First-principles data

Calculations on cadmium gallium oxide (space group P-42m) with DFT-LDA yield a ΔE_f of -1.80 eV per atom. Experimentally, CdGa2O4 (Fd-3m) has a formation enthalpy of -324.1 kcal/mol (298 K).